Simulation summary

GaSi3P (space group Pmn21, orthorhombic) was studied in DFT-r2SCAN, where its atomic volume equals 20.2 Å³/atom.
Within anisotropic Eliashberg theory in r2SCAN, PdNaTe (space group F-43m, cubic) is found to have a Tc (anisotropic Eliashberg, r2SCAN) of 1.1 K.
AsSeI (space group P21/c, monoclinic) was studied in r2SCAN+rVV10, where its conduction-band effective mass equals 0.62 mₑ.
Within r2SCAN+rVV10, CaPbF6 (space group R-3) is found to have a ρ of 4.84 g/cm3, an E_hull (compound itself excluded from the hull) of 29 meV per atom and a cohesive energy of 4.26 eV per atom.
Within r2SCAN, of the electrons alone, at long wavelengths, CuLuTe2 (space group P3m1, trigonal) is found to have an optical anisotropy Δn of 0.098 and a refractive index of 3.260.
Within DFT-r2SCAN, Bi2InGaO6 (space group R3) is found to have an atomic volume of 13.3 Å³/atom.
Within r2SCAN+rVV10, Ga4Ti2Y (space group I4/mmm, tetragonal) is found to have a current spin polarization (I_maj − I_min)/(I_maj + I_min) of 0.0 %, a Fermi velocity (RMS average) of 3.11 10⁵ m/s, a minimum plasma energy ħω_p over all directions of 2.56 eV, a resistivity × mean free path (ρλ) of 22.4 10⁻¹⁶ Ω m², a ρλ figure of merit along the optimum axis of 19.3 10⁻¹⁶ Ω m² and a resistivity × electron MFP, worst axis of 24.3 10⁻¹⁶ Ω m².
Au2NaK3As2 (space group C2/m, monoclinic) was studied in r2SCAN+rVV10, where its atomic volume equals 28.2 Å³/atom.
LaPt5 (space group P6/mmm) was studied in DFT-r2SCAN, where its ρph(300 K) along the best-conducting direction (r2SCAN) equals 14.43 μΩ cm.
Within r2SCAN, harmonic, MgBaSi (space group Pnma, orthorhombic) is found to have a r2SCAN first phonon gap ω_top/ω_bottom (no gap = 1) of 1.31, a r²SCAN maximum phonon frequency ω_max of 274 cm-1, a lowest zone-center optical phonon frequency from r2SCAN (imaginary modes shown as negative) of 61 cm-1, an average vibrational frequency of Ba (r2SCAN) of 80 cm-1, a one-dimensional root-mean-square displacement of barium at 298 K from r2SCAN of 0.114 angstrom and a one-dimensional root-mean-square displacement of barium at 0 K from r2SCAN of 0.0421 angstrom.
Within DFT-r2SCAN, Zn2LiKAs2 (space group P-3m1, trigonal) is found to have a total magnetic moment per atom of 0.00 Bohr magnetons per atom.
Ti3Se4S2 (space group P-3m1, trigonal) was studied in DFT-PBEsol, where its atomic volume equals 19.9 Å³/atom.
Within optB86b-vdW, ThH2Br2 (space group P-4m2) is found to have a total magnetic moment per atom of 0.00 Bohr magnetons per atom.
Within r2SCAN+rVV10, ThPb2Si2O8 (space group R-3m, rhombohedral) is found to have an atomic volume of 13.2 Å³/atom.
Within DFT-HSE06, matlockite-type SrClF (space group P4/nmm) is found to have a calculated VBM–CBM gap of 7.36 eV.
Within r2SCAN+rVV10, for the best-conducting or the mean polarisation, Ba3SbF4 (space group P4/mmm, tetragonal) is found to have an energy of the first plasmon for the polarisation of highest conductivity or averaged over polarisations of 1.90 eV.
Within DFT-r2SCAN, HfMgB4 (space group P6/mmm, hexagonal) is found to have a solar-weighted absorptance of a planar surface of 54 %, a plasmonic figure of merit −ε′/ε″ at 633 nm of 0.00, an optical reflectivity at a wavelength of 633 nm of 39 %, a polarization contrast in reflectance at 633 nm of 9 points and a plasma frequency anisotropy ωp,mid/ωp,max along the principal axes of 0.84.
Within DFT-PBEsol, Au3Rb3P2 (space group R-3m, rhombohedral) is found to have a ρ of 6.69 g/cm3.
FeLi4O5 (space group I4/m, tetragonal) was studied in DFT-r2SCAN, where its total magnetic moment per atom equals 0.44 Bohr magnetons per atom.
Within DFT-r2SCAN, BiNaO2 (space group C2/c, monoclinic) is found to have a ρ of 7.06 g/cm3 and a cohesive energy of 3.74 eV per atom.
Sr2PbWO6 (space group P21/c) was studied in DFT-r2SCAN, where its ρ equals 7.34 g/cm3, its E_hull (compound itself excluded from the hull) equals 67 meV per atom and its cohesive energy equals 5.69 eV per atom.
Within DFT-r2SCAN, GaInMgO4 (space group R3m, rhombohedral) is found to have a formation energy of -2.25 eV per atom.
Within DFT-r2SCAN, OsMg2CaH8 (space group P-3m1, trigonal) is found to have a total magnetic moment per atom of 0.00 Bohr magnetons per atom.
Within DFT-r2SCAN, PbAg4P10 (space group R3m, rhombohedral) is found to have a total magnetic moment per atom of 0.00 Bohr magnetons per atom.
Within DFT (LDA), PbAuBa (space group P-6m2, hexagonal) is found to have a ρ of 10.36 g/cm3 and an electronic DOS g(EF) of 0.33 per eV per atom.
LiCu2Al (space group Fm-3m) was studied in DFT-r2SCAN, where its solar-weighted absorptance of a planar surface equals 20 %, its plasmonic figure of merit −ε′/ε″ at 633 nm equals 3.22, its optical reflectivity at a wavelength of 633 nm equals 85 %, its T_vis (daylight, 10 nm thick film) equals 56 %, its polarization contrast in reflectance at 633 nm equals 0 points and its plasma frequency anisotropy ωp,mid/ωp,max along the principal axes equals 1.
Within r2SCAN, of the electrons alone, at long wavelengths, YB3O6 (space group C2/c) is found to have an optical anisotropy Δn of 0.081 and a refractive index of 1.773.
BeLi4P2 (space group R3m, rhombohedral) was studied in DFT-HSE06, where its calculated VBM–CBM gap equals 1.91 eV.
Within G0W0 with the Bethe-Salpeter equation (from r2SCAN), potassium aluminum molybdate (space group R-3, rhombohedral) is found to have a calculated optical bandgap at the G0W0/BSE level of 4.39 eV, a lowest zero-momentum exciton energy EX (G0W0/BSE) of 4.40 eV and a calculated exciton binding energy included in the optical gap of 2.39 eV.
Pt2PdS6 (space group P3m1, trigonal) was studied in r2SCAN+rVV10, where its atomic volume equals 19.0 Å³/atom.
CaCdSe4C4N4 (space group C2, monoclinic) was studied in DFT-r2SCAN, where its total magnetic moment per atom equals 0.00 Bohr magnetons per atom.
Within DFT-r2SCAN, barium thiocyanate (space group C2/m, monoclinic) is found to have an E_hull (compound itself excluded from the hull) of 165 meV per atom.